First-principles data

r²SCAN with semicore states run on amorphous gallium-zinc oxide (5:1 Ga:Zn), Ga atom (bonded to 4 O at 1.79 to 1.83 Å), defect-free, quenched sample 2 (remark: such values missed their lab check; a learned potential made the glass; the sign means little, as η is near 1) finished: NQCC C_Q for Ga-71 = 14.8 MHz